Simulation summary

r2SCAN+rVV10 run on Si0.5Ge0.5(100)-(2×1), with one Cl on each dimer atom, etch step (*Ge)(*Si)GeCl2 + Cl2(g) → (*Si)GeCl3 + *GeCl (Cl2 breaking the Ge-Ge back bond; once the site has reacted with 1 Cl2), at the Ge that starts bonded to Cl at 2.18, Cl at 2.27, Si at 2.44 and Ge at 2.52 Å, whose 2.52 Å bond breaks, 1.22 nm² cell (remark: includes the strain of a crowded layer; its k-points omit Γ, so the gap may be too wide; one random arrangement of the alloy) finished: computed E_gap (thin slab, incl. surface states, before reaction) = 1.43 eV, computed band gap of the thin slab at the transition state, including surface states = 1.07 eV, computed HOMO–LUMO gap of the thin slab with the reaction products adsorbed, including surface states = 1.54 eV
r2SCAN run on scandium-doped ZrO2 in the polar Pca2_1 phase, Sc on 6.25% of cation sites with compensating V_O on 1.56% of O sites, film orientation (001), biaxial strain -1%, alloy model: one Zr30Sc2O63 SQS, domain state: single, tensor axes: 1 = long axis, 3 = P direction from the fluorite reference (remark: not checked against measurements) finished: d33,f (clamped film, out-of-plane) = -2.30 pm/V
transition-state theory on RPBE//r2SCAN+rVV10 run on β-Si3N4(0001) with 6.0 OH and 6.0 NH per nm², etch step (*N)2(*NH)SiF + HF(g) → (*N)2SiF2···*NH2 (HF adding across the Si-N back bond (to *NH), with a neighbouring group of the surface as the proton's relay), 1.50 nm² cell (remark: r2SCAN+rVV10 missed its lab check on barriers; the surface is metastable, as it has a lower form) finished: log10 reaction rate (s⁻¹ per free site, from gas, 1 Torr, 25 °C) = -17.2, log10 reaction rate (s⁻¹ per free site, from gas, 1 Torr, 250 °C) = -9.0, log10 reaction rate (s⁻¹ per free site, from gas, 1 Torr, 600 °C) = -4.6, log base 10 of the per-second reaction rate constant of the adsorbed species at 25 °C = -10.7, log base 10 of the per-second reaction rate constant of the adsorbed species at 250 °C = -1.0
r2SCAN+rVV10 run on a-Ta2O5 with a surface OH coverage of 4.7 per nm², tricarbonyl(trimethylenemethane)ruthenium adsorbed on a full inhibitor layer of ethanol (bound by EtOH + OH* → C2H5O* + H2O; 4.7 per nm²), surface cell area 1.27 nm² (remark: one patch of a glass that a learned potential made; the slab has a lower form) finished: interatomic distance of the closest molecule–inhibitor hydrogen–hydrogen pair = 2.18 Å, height of the precursor's Ru relative to the undisturbed layer's topmost non-H atom = 1.5 Å, adsorbate net charge from Bader analysis = -0.02 e
HSE06 on r2SCAN geometries run on amorphous InGaZnO4 of low density (5.24 g/cm³), Zn atom (bonded to 3 O and 1 H; to 4 O without the defect; 1.72 Å from the defect) at an O vacancy holding one H (charge -1; as H on metal; the missing O was bonded to 1 In, 1 Ga and 1 Zn; nearest metals Ga at 1.7 Å, Zn at 1.9 Å, Zn at 2.9 Å, In at 3.2 Å and In at 3.6 Å) (remark: such values missed their lab check; a learned potential made the glass; it may ionize in a larger cell; metals trap two of the electrons, and in HSE06 such forms are almost never as stable as charge +1) finished: ⁶⁷Zn quadrupole coupling constant (C_Q) = 26.4 MHz
HSE06 on r2SCAN geometries run on amorphous indium gallium zinc oxide with an atomic ratio of In:Ga:Zn = 3:2:1, Zn atom (bonded to 4 O; 3.11 Å from the defect) at interstitial H (charge -1; as H on metal; nearest metals Zn at 1.8 Å, In at 1.9 Å, Ga at 2.9 Å, Zn at 3.1 Å and In at 3.1 Å) (remark: such values missed their lab check; a learned potential made the glass; usually not the lowest form at this charge) finished: ⁶⁷Zn quadrupole coupling constant (C_Q) = 18.3 MHz
HSE06-D3(BJ)//r2SCAN+rVV10 run on glassy ZrF4, reaction ZrCl* + F* + SiCl4(g) → ZrCl2* + SiFCl3(g) at a top Zr atom (originally bonded to 6 F), 1.39 nm² supercell (remark: not checked against measurements; a state may be metastable; one site of one small amorphous model) finished: ligand uptake energy (negative = exothermic) = 0.00 eV
r2SCAN+rVV10 run on Al2O3 (amorphous, OH-terminated, rearranged) with F substituted for OH at an areal density of 0.9 nm⁻², 1.11 nm² supercell (remark: from a provisional projection; one patch of a glass that a learned potential made) finished: ⟨ICOHP⟩ of F–Al bonds, added F bound to 1 Al = -7.36 eV, mean F-Al bond order (ICOBI) for added F bonded to 1 Al = 0.59
r2SCAN + Boltzmann transport with a constant relaxation time run on Sc3PbC (Pm-3m), at the r2SCAN equilibrium geometry (remark: this method missed its lab check on Hall coefficients for a constant mean free path) finished: ordinary Hall coefficient for ωcτ ≪ 1 at 295 K (RH < 0 for electrons) = -4.39 ×10⁻¹⁰ m³/C
rev-vdW-DF2 run on the reaction CHCCCH2CHC* → CHCCCHCHC* + H* on Rh(211) (remark: this method missed its lab check) finished: activation energy (Ea) relative to the adsorbed reactant state = 0.98 eV
PBEsol run on the bcc Mo(110) / 4 atomic planes of hcp Ti(0001) / bcc W(110) junction, listed from the bottom up, matched at 15:14:15 surface cells, strained by up to 1.2%, close-packed rows parallel (remark: the same calculation in r2SCAN missed its lab check; an idealized interface) finished: work of adhesion (between the lower Mo and the Ti) = 5.12 J/m², Wad of the Ti/upper W interface = 5.39 J m⁻²
ωB97M-V//ωB97X-D3(BJ) run on Pt(CO)3(NH3)⁺ → NH3⁺ + Pt(CO)3 (gas phase) (remark: not checked against measurements) finished: dissociation energy D_0 = 2.92 eV
transition-state theory on r2SCAN+rVV10 run on a-HfO2 with a surface OH coverage of 6.7 per nm², tetrakis(dimethylamido)hafnium adsorbed on a full inhibitor layer of acetylacetone (enol) (bound by Hacac + OH* → C5H7O2* + H2O; 3.3 per nm²), less one molecule per cell,, surface cell area 1.19 nm² (remark: not checked against measurements; one patch of a glass that a learned potential made; with estimated vibrations) finished: Arrhenius activation energy of molecular desorption at 250 °C = 0.65 eV, log10 of the pre-exponential factor for molecular desorption in s⁻¹ at 250 °C = 19.1, base-10 logarithm of the rate constant for desorption of the intact molecule in s⁻¹ at 150 °C = 11.3, base-10 logarithm of the rate constant for desorption of the intact molecule in s⁻¹ at 250 °C = 12.8
ωB97M-V//r2SCAN+rVV10 run on trisilylamine adsorbed on hydroxylated bixbyite Y2O3(111), with 3.1 bridging OH per nm², undissociated, 0.52 molecules/nm² (remark: not checked against measurements) finished: adsorbate binding energy Eb (more negative = stronger binding) = -1.92 eV
HSE06 run on wurtzite GaN (P63mc), interstitial Ir, net spin 1 μB at charge +2 and 0 μB at charge +1 (remark: one charge is never the lowest (negative U); such barriers missed their lab check, and real ones can be far lower) finished: electron capture barrier Eb (classical, CCD, initial charge state q = +2) = 0.99 eV, Eb (Marcus), electron capture, q = +2 = 1.16 eV, height of the crossing point above the initial-state minimum in the configuration coordinate diagram, hole capture at q = +1 = 0.08 eV, activation barrier for capture of a hole at charge +1, Marcus model = 0.05 eV
CCSD(T)//PBE0-D3(BJ) run on the gas-phase reaction AlH(CH3)I → Al(CH3) + HI (remark: the same calculation in ωB97M-V missed its lab check) finished: reaction enthalpy at 298 K = 256.0 kJ/mol
r2SCAN+rVV10 run on wurtzite AlN:Hf with 6.25% cation-site substitution and 2.08% of cation sites vacant for charge compensation, (0001) film, εxx = εyy = 0%, single SQS cell (Al44Hf3N48) finished: V per cation = 21.30 Å3, ratio of lattice constants c/a = 1.591, average internal cell parameter u, in units of c = 0.3855, mean biaxial stress (tension positive) = 0.0 GPa
r2SCAN with HSE06 band edges run on CuAu-ordered Ga0.5Al0.5As, F replacing As (F_{As}), alloy with ordered site occupancies (remark: a further charge may be stable) finished: highest stable charge q = 2 e, lowest stable charge state = -2 e
LDA run on wurtzite ZnO with Mg on 50% of the cation sites, (0001) film at +2% biaxial strain, one quasi-random Zn24Mg24O48 cell, lowest unconstrained path found for polarization reversal in 48 formula units (remark: not checked against measurements) finished: ferroelectric switching energy barrier = 49.7 meV per formula unit
optB88-vdW//rev-vdW-DF2 run on reaction Ru(C2H5)Cp(CO)2* + H* → Ru(C2H5)(CO)2* + CpH* on Ru(0001) precovered with 10.1 H per nm², supercell area of 1.59 nm² (remark: the same calculation in rev-vdW-DF2 missed its lab check on clean surfaces' barriers; the layer rearranges into a higher form than its reference, and a lower one may exist; the search may have missed a lower arrangement of the layer; a lower path, on which other bonds change too, may exist; only an estimate, as no saddle converged) finished: barrier height from the separately adsorbed reactants = 2.05 eV
r2SCAN+rVV10 run on Ge(100)-(2×1) with one OH and one H on each dimer (OH all on the same side of the row) and adsorbed H2S, undissociated, 0.78 molecules/nm² finished: surface deformation energy = 0.08 eV, energy cost of distorting the adsorbate from its free geometry to its adsorbed geometry = 0.01 eV, adsorbate-surface interaction energy E_int at the adsorbed geometry = -0.55 eV, change in nonlocal dispersion energy on adsorption = -0.15 eV, ΔZPE_ads = 0.06 eV, highest-frequency harmonic mode of the adsorbate = 2659 cm-1
rev-vdW-DF2 run on the reaction hfac* + N2H4* → Hhfac* + NH2NH* on Ir(211), Hhfac: hexafluoroacetylacetone (enol), hfac: hexafluoroacetylacetonate finished: length of the breaking N-H bond in the transition state = 1.25 Å, O···H distance in the TS geometry (bond making) = 1.25 Å, TS imaginary mode frequency with a frozen slab (absolute value) = 922 cm-1, total net Bader charge of the adsorbed species in the TS geometry = -0.61 e, ΔZPE‡ (forward) = -0.11 eV
r2SCAN+rVV10 run on Mo(110) with one threefold-site O atom per two top-layer Mo atoms (2×1 periodicity), Zr atom (bonded to 3 N and 5 C, and to 2 O of the surface) of intact adsorbed ZrCp(NMe2)3, surface coverage 0.89 nm⁻² (remark: at best metastable, as a reacted form is lower) finished: vertical distance above the highest heavy atom of the adsorbate-free surface = 1.8 Å
HSE06 run on cuprite dicopper oxide, Cl interstitial (Cl_{i}) (remark: a lower state may be missing; a further charge may be stable; this method missed its lab check) finished: highest stable charge q = 0.00 e, lowest stable charge state = -1 e